[DFT-LDA] AgGaTeSe (I2_12_12_1): mixing enthalpy with respect to P-4m2 AgGaTe2 and P-4m2 AgGaSe2 = 7.047 meV per atom